First-principles data

Nb2MoGe2 (space group P4/mbm) | HSEsol | stiffness matrix element C33: 302.4 GPa | stiffness matrix element C44: 149.5 GPa | Poisson's ratio (Voigt–Reuss–Hill average): 0.271 | longitudinal sound velocity vl (polycrystalline): 6.460 km/s | aggregate shear-wave velocity VS: 3.623 km/s | Debye temperature from elastic constants: 479.4 K
Ir₇Mn₂ (space group P3̄1m, #162) | PET-OMat-S (machine-learned potential) (remark: not the ground state) | stiffness matrix element C44: 150.3 GPa | Poisson's ratio (Voigt–Reuss–Hill average): 0.205 | longitudinal sound velocity vl (polycrystalline): 4.894 km/s | aggregate shear-wave velocity VS: 2.981 km/s | Debye temperature from elastic constants: 405.6 K
Mo₃Mn₅ (space group P4/mmm, #123) | r2SCAN (remark: doubtful) | ΔHf: 0.16 eV/atom
Sc₄CoAg₃ (space group P4/mmm, #123), under uniaxial strain of +2.4% in the [001] direction | PBEsol | energy difference ΔE with respect to the unstrained lattice: 1.402 meV per atom | σ_uniaxial (tensile > 0): 1.221 GPa
CS₂ (space group Cmce, #64) | evGW@r2SCAN | calculated min. direct gap: 6.955 eV
La2ScGaO6 (space group C2/m), on the lattice of La2ScAlO6 | r2SCAN | calculated band gap: 4.56 eV
TiTaNbMo₆ (space group P312, #149), (0001) biaxial strain, ε = -0.75% | r2SCAN | calculated band gap: 0.00 eV
GaAsAl4N2P4 (space group Cm) | LDA (remark: doubtful: it includes the strain energy of another functional's geometry) | ΔHf: -0.54 eV/atom
ScGe₃BiTe₆ (space group R3m, #160) | r2SCAN+rVV10 | ΔHf: -0.37 eV/atom
Ga₄N₂PSb (space group Amm2, #38) | TM | density of electronic states g(E) within roughly 0.2 eV on either side of the Fermi level: 0.155 states/eV per atom
Mn₃Fe₂Pt (space group P3m1, #156) | PET-OMat-S (machine-learned potential) (remark: not the ground state) | bulk modulus K: 137 GPa
ErIrSi₃ (space group I4mm, #107) | PBEsol+SOC | calculated band gap: 0.00 eV
MgPd₂Ag (space group Fm3̄m, #225) | PBEsol | ΔHf: -0.42 eV/atom
PbBiAsO₅ (space group P1̄, #2) | HSE06 | calculated min. direct gap: 4.494 eV | reciprocal of the direction-averaged inverse hole effective mass: 1.217 m_0 | Hill-averaged shear modulus GH: 21.95 GPa | Young's modulus E in the Hill approximation: 53.04 GPa | Poisson's ratio (Voigt–Reuss–Hill average): 0.208 | longitudinal sound velocity vl (polycrystalline): 2.908 km/s
Nb₅WCo₄ (space group P4/mmm, #123), under uniaxial strain of +1.5% in the [001] direction | r2SCAN+SOC | density of electronic states g(E) within roughly 0.2 eV on either side of the Fermi level: 1.118 states/eV per atom
Pb₃Sn₂MgS₆ (space group C2/m, #12) | PBEsol | ⟨dNN⟩ (Mg site, 6-fold coordination): 2.698 Å
La₃MnAlS₇ (space group P6₃, #173), ↑↓↑↓ spin stacking of (0001) planes | HSE06 | magnetic moment per atom: 0.00 μB per atom
MgMnTeO₆ (space group P312, #149), P = 4 GPa | PBEsol (remark: not the ground state) | volume strain εV: -2.986 %
ZrNiAgSi₂ (space group I4̄m2, #119) | HSE06 | stiffness matrix element C33: 260.5 GPa | stiffness matrix element C44: 79.07 GPa | Poisson's ratio (Voigt–Reuss–Hill average): 0.299 | longitudinal sound velocity vl (polycrystalline): 6.069 km/s | aggregate shear-wave velocity VS: 3.249 km/s | Debye temperature from elastic constants: 436.6 K
IrSeBr (space group Pmmn, #59) | HISS | calculated band gap: 1.32 eV
BaSn₂Te₃ (space group P3̄m1, #164), under uniaxial strain of +2.4% in the [0001] direction | PBEsol | atomic volume: 34.8 Å³ per atom
Nb₄Ru₅Al (space group P4/mmm, #123) | SCAN | density of electronic states g(E) within roughly 0.2 eV on either side of the Fermi level: 0.835 states/eV per atom
ScZn₃AlO₆ (space group R3m, #160) | GW (G0W0@r2SCAN) | calculated band gap: 4.15 eV
TaAl3 (space group Fm-3m) | r2SCAN | calculated band gap: 0.00 eV; vs lab value: TaAl3 (I4/mmm): band gap = 0 eV (metallic, no gap)